[LC-ωPBE-D3(BJ)/SMD//B3LYP-D4] Ge-H oxidation in GeH(SiH3)2-H (SiGe model cluster) by CH3COOOH(aq), concerted oxidation with 3 additional explicit waters, etchant concentration 1 mol L⁻¹ (remark: this method missed its lab check): complexation free energy at 25 °C (reactant complex minus separated reactants) = 22.1 kJ mol⁻¹, ΔG(separated reactants → TS) at 25 °C with Ge–O/H–O forming, Ge–H/O–O breaking and 2 H transferring = 151.5 kJ mol⁻¹, G_rel of the product complex (25 °C, reference: infinitely separated reactants) = -335.0 kJ mol⁻¹